At the r²SCAN level, TlGeAsO6 in P312 shows a computed minimum direct energy gap of 1.57 eV and a computed E$_g$^SOC of 1.35 eV. According to r²SCAN+U, the gadolinium nickel oxide GdNi$_2$O$_4$ in C2/c, monoclinic has an atomic volume of 11.1 Å^3/atom. At the r²SCAN level, the yttrium nickel zinc silicide Y$_2$NiZnSi$_2$ in Pmm2, orthorhombic shows a bulk modulus B of 101 GPa. At the r²SCAN level, intermetallic Fe$_3$ZnAl$_4$ in P4/mmm, tetragonal shows a σ$_{abs}$/V for a small spherical nanoparticle in water at λ = 400–700 nm of 11 μm²/μm³ and a σ$_{abs}$/V for a small spherical nanoparticle in water at λ = 700–1350 nm of 4.5 μm²/μm³. At the r²SCAN level, intermetallic Ba$_2$Mg$_4$AgIn$_3$ in P$\bar{4}$m2, tetragonal shows a density of states at the Fermi level of 0.47 per eV per atom. According to r²SCAN+rVV10, the lanthanum bismuth telluride La$_4$BiTe$_3$ in I4/mmm, tetragonal has an ε″ (interband, 0.5 eV) of 5.9, an ε″ (interband, 0.75 eV) of 1.9, an ε″ (interband, 1 eV) of 1.4, an ε″ (interband, 1.25 eV) of 1.8, an ε″ (interband, 1.5 eV) of 2.1 and an ε″ (interband, 2 eV) of 4.9. According to r²SCAN+rVV10, the hafnium telluride HfTe$_2$ in R$\bar{3}$m, rhombohedral has a Hf 5d electron count per atom (filled states) of 2.8, a Te 5s electron count per atom (filled states) of 1.8, an occupied Te 5s band center relative to the Fermi level of -11.25 eV, a Te 5p electron count per atom (filled states) of 4.4 and an occupied Te 5p band center relative to the Fermi level of -2.82 eV. At the r²SCAN level, intermetallic CaNi$_3$Zn$_2$ in P6/mmm, hexagonal shows a ħω_p (intraband, unscreened) of 4.85 eV, a minimum unscreened plasma energy over polarizations of 3.29 eV, an energy of the lowest plasmon mode of 7.35 eV, a plasmonic quality factor −ε$_1$/ε$_2$ at 633 nm of 0.69, a solar absorptance at zero transmittance of 37 % and a visible light transmission (VLT) through a 10 nm film of 37 %. According to r²SCAN + spin-orbit coupling, the strontium calcium telluride SrCaTe$_2$ in R$\bar{3}$m, rhombohedral has a spin-orbit splitting energy Δ$_0$ of the valence band of 0.86 eV, a spin-splitting energy ΔE (VB) of 0.00 meV, a valence-band spin-splitting coefficient α of 0.00 eV Å, a conduction band spin-splitting energy of 0.00 meV and a spin-splitting strength α in the conduction band of 0.00 eV Å. At the r²SCAN level, orthorhombic SrGaZr2N4 in Cmcm, No. 63 shows an absolute value of the nuclear quadrupole coupling constant of gallium of 9.75 MHz, a highest nuclear quadrupole resonance frequency of gallium of 5.50 MHz, a main component V$_{zz}$ of the EFG tensor at Zr of 4.28 ×10²¹ V/m², a (V$_{xx}$ − V$_{yy}$)/V$_{zz}$ at the Zr site of 0.82, an absolute value of the nuclear quadrupole coupling constant of zirconium of 18.2 MHz and a highest nuclear quadrupole resonance frequency of zirconium of 4.96 MHz. According to HSE, beta-Ni2As2O7 in C2/m has a largest unsigned sphere-projected magnetic moment among nickel sites of 1.74 μ_B. According to r²SCAN, intermetallic Mg$_2$PtAu$_4$ in I4/mmm, tetragonal has a L* (CIELAB colour) of 83, a CIE 1976 a* coordinate of 0.00, a CIE b* of 8 and a chroma C* of 8. According to r²SCAN, the cerium nickel silicide Ce$_3$Ni$_6$Si$_2$ in Im$\bar{3}$m, cubic has a mean Ce Bader volume of 19.7 Å^3, a mean Ni Bader volume of 12.8 Å^3 and a mean Si Bader volume of 16.2 Å^3. At the r²SCAN level, intermetallic La$_2$AgAuSn$_2$ in P3m1, trigonal shows a plasmonic quality factor −ε$_1$/ε$_2$ at 633 nm of 0.18, a solar absorptance at zero transmittance of 46 %, a visible light transmission (VLT) through a 10 nm film of 25 %, a spectral extent of optical hyperbolicity of 0.00 eV and an interband ε$_2$ averaged over 800–2500 nm of 19. According to GW (G0W0 from r²SCAN), Bi$_2$O$_2$S in P$\bar{3}$m1, trigonal has a computed band-gap energy of 2.39 eV. According to r²SCAN+rVV10, intermetallic CaY$_5$Bi$_6$ in C2/m, monoclinic has a Fermi-level DOS projected onto Ca 3d orbitals (per eV per Ca atom) of 0.11, a Fermi-level DOS projected onto Y 4d orbitals (per eV per Y atom) of 0.13, a Fermi-level DOS projected onto Bi 6s orbitals (per eV per Bi atom) of 0.002 and a Fermi-level DOS projected onto Bi 6p orbitals (per eV per Bi atom) of 0.27.